1. Cs3RbN6I2 in P4: rMS-RPBEl mixing enthalpy with respect to P4/mbm Rb2N3I and P4/mbm Cs2N3I 1.919 meV per atom